{"formula": "HfCo6Ge6", "sg": "P6/mmm", "xc": "r²SCAN", "ħω of the lowest plasmon [eV]": 19.91, "width of the hyperbolic frequency range [eV]": 0.27}